Computed values

Formula & Symmetry & Case & Theory & Remark & Mean electron effective mass [m_e] \\
\hline
CdHfO$_3$ & R$\bar{3}$, no. 148 & - & PBEsol & - & 0.40 \\
Ba3Pb5O8 & I4mm & - & r2SCAN & - & 0.92 \\
ZrSnPtS6 & P3m1 & +1% biaxial strain in the (0001) plane & LDA & - & 0.55 \\
CsMg2Cd2As3 & Pmmm & - & TASK & - & 0.20 \\
Sc4SeSTe4 & Pm & - & HSE06+D3 & - & 0.48 \\
C$_6$H$_2$Cl$_2$O$_4$ & P2$_1$/c, no. 14 & -1% biaxial strain in the (001) plane & r2SCAN & - & 3.13 \\
Ti2Pd2GaSb & Ama2 & - & r2SCAN & doubtful & 1.13 \\
CH4 & I-43m & - & r2SCAN & - & 0.64 \\
KB$_2$AsO$_6$ & R$\bar{3}$, no. 148 & on the lattice of KB2SbO6 & r2SCAN & doubtful & 1.06 \\
CaMgMo$_2$N$_6$ & P1, no. 1 & +2% biaxial strain in the (010) plane, other dimensions held & SCAN & - & 0.88 \\
Lu$_2$ScAlO$_6$ & C2/m, no. 12 & +3% uniaxial strain along [010], other dimensions held & N12 & - & 0.60 \\
C$_{26}$H$_{26}$Br$_2$N$_2$Se$_3$ & P$\bar{1}$, no. 2 & - & HISS & - & 1.62 \\